Crystal, Space group, System, Method, Electron affinity [eV]
Ga₂Al₂N₃P, R3m, "(11-20) facet, 4.9 Å thick", hybrid DFT (HSE06), 3.63